[r²SCAN with HSE06 band edges] Si2CN4 (Aea2), F on N's site, on the 8b site with 1 C neighbours at a mean 1.21 Å, with chemical potentials relative to the elements of -3.57 eV for F and 0 eV for N (remark: the host itself is unstable; the chemical potentials are unsure; not converged with the cell's size; not checked against measurements): formation energy with Fermi level at valence band top (charge +2) = 2.60 eV, formation energy with Fermi level at valence band top (charge 0) = 1.74 eV, formation energy with Fermi level in mid gap = 1.74 eV
[r²SCAN+rVV10 with HSE06 band edges] aluminum antimonide AlSb, interstitial boron (B_i), dopant-favourable growth limit, μ_B − μ_B(elemental) = 0 eV (remark: a lower state may be missing; not checked against measurements): formation energy with Fermi level at valence band top (charge 0) = 4.22 eV, formation energy with Fermi level at valence band top (charge -1) = 5.23 eV, formation energy with Fermi level in mid gap = 4.22 eV